{"compound": "Cu2AgPS4", "space_group": "Pmn2_1", "method": "DFT-PBEsol", "lowest ω_opt(Γ) (< 0 if imaginary) [1/cm]": 40.76}
{"compound": "Hg2SeTe", "space_group": "P3m1", "system": "using the Cd2SeTe cell parameters", "method": "DFT-r2SCAN", "lowest ω_opt(Γ) (< 0 if imaginary) [1/cm]": 13.97}